DFT results

AlGeP (space group Imm2), (011) surface by r2SCAN+rVV10 (remark: may be polar) => E_surf 1.26 J/m²
CaSb₂O₆ (space group P4₂/mnm), (110) surface by r2SCAN+rVV10 => E_surf 1.29 J/m²
A15 Nb₃Bi, (210) surface by DFT (r2SCAN) => E_surf 1.91 J/m²
Hf3SnC (space group Cmcm), (010) surface by DFT (r2SCAN) => E_surf 1.79 J/m²
MgAl₁₀O₁₆ (space group R3m), (11-20) surface by DFT (r2SCAN) => E_surf 2.01 J/m²
AgGaTeSe (space group I2₁2₁2₁), (101) surface by DFT (r2SCAN) => E_surf 0.34 J/m²
Ge₃Te₄ (space group R-3m), (0001) surface by r2SCAN+rVV10 => E_surf 0.19 J/m²
Cr3Si-type Nb₃Al, (211) surface by DFT (r2SCAN) => E_surf 2.12 J/m²
Zn₂GaPN₄ (space group I-4), (103) surface by DFT (r2SCAN) (remark: may be polar) => E_surf 2.41 J/m²
Ba₂Si (space group Pnma), (001) surface by DFT (r2SCAN) => E_surf 0.45 J/m²
YZrRu₂ (space group P4/mmm), (212) surface by r2SCAN+rVV10 => E_surf 2.38 J/m²
Ni₃O₄ (space group Cmmm), (201) surface by DFT (r2SCAN) => E_surf 1.18 J/m²
ZnInGaO4 (space group R3m), (11-20) surface by DFT (r2SCAN) => E_surf 1.25 J/m²
LaHgGa (space group P63mc), (20-23) surface by DFT (r2SCAN) => E_surf 1.07 J/m²
La2Rh3Ga (space group R-3m), (21-31) surface by DFT (r2SCAN) (remark: perhaps lowered by a distortion) => E_surf 1.26 J/m²
Hf₃SnO₈ (space group P1), (-111) surface by DFT (r2SCAN) => E_surf 1.35 J/m²
La5InSe4 (space group I4/m), (001) surface by r2SCAN+rVV10 => E_surf 0.74 J/m²
Ca₂CdP₂ (space group Cmc2₁), (130) surface by DFT (r2SCAN) => E_surf 0.77 J/m²
Mg7MnTa16O48 (space group Fmmm), (100) surface by DFT (r2SCAN) => E_surf 1.24 J/m²
TiGe₂ (space group P6₂22), (11-20) surface by DFT (r2SCAN) => E_surf 1.43 J/m²
HgAl2O4 (space group Fd-3m), (100) surface by DFT (r2SCAN) => E_surf 0.94 J/m²
Y3IrO6 (space group R-3), (0001) surface by DFT (r2SCAN) => E_surf 1.28 J/m²
Hf₂NbMn₈Al (space group P3m1), (0001) surface by DFT (r2SCAN) => E_surf 1.92 J/m²
V5GaC2 (space group Immm), (001) surface by DFT (r2SCAN) => E_surf 2.43 J/m²
MgPd₅Ag₂ (space group I4/mmm), (114) surface by DFT (r2SCAN) => E_surf 1.28 J/m²
CuNiSe₂ (space group P-1), (010) surface, treated as non-magnetic by RPBE => E_surf 0.16 J/m²
Tb3Co2Ge4 (space group C2/m), (20-3) surface by DFT (r2SCAN) => E_surf 1.18 J/m²
ZnInON (space group P3m1), (11-20) surface by r2SCAN+rVV10 => E_surf 1.40 J/m²
Sc₂SnO₅ (space group Cmcm), (110) surface by DFT (r2SCAN) => E_surf 0.97 J/m²
red ZnP₂, (110) surface by DFT (r2SCAN) => E_surf 0.84 J/m²
Ca7Cu16ZnS16 (space group C2), (11-1) surface by DFT (r2SCAN) => E_surf 0.36 J/m²
MgAg₃Au₂ (space group R32), (0001) surface by DFT (r2SCAN) => E_surf 0.87 J/m²